compound & space group & method & largest atomic spin magnetic moment [μ_B] \\
\hline
W3ReS4Se4 & Pmm2 & HISS & 0.625 \\
Ti3CrTe8 & R-3m & HSE12s & 3.430 \\